First-principles data

- monoclinic NbV2W3 (space group C2/m): DFT-r2SCAN states at Fermi level with spin-orbit coupling 0.80 per eV per atom, cohesive energy with spin-orbit coupling 6.42 eV/atom